First-principles data

ordered Mg0.75Zn0.25Se0.25S0.25Te0.5 in Pm, monoclinic, superlattice with 2/2 periodicity / r2SCAN+D4 / m_h* (harmonic average over directions) 0.526 m0
Mg2TiNb2In in Amm2, orthorhombic, superlattice with 1/1 periodicity / PET-OMat-S (machine-learned potential) / maximum zone-centre phonon frequency ω_max of the modelled cell 292.4 1/cm